Simulation summary

bare a-InGaZnO4, surface Zn atom (bonded to 3 O, and to Cl of the adsorbate; 1.6 Å below the adsorbate-free surface's top heavy atom) beside intact adsorbed ZnCl2, coverage 0.86 × 10¹⁴ cm⁻² | r2SCAN on r2SCAN+rVV10 geometries (remark: one small patch, and a learned potential made the glass) | net Bader charge of the zinc atom in the ground state 1.25 e | Bader charge of Zn with the core hole (hole charge included) 1.83 e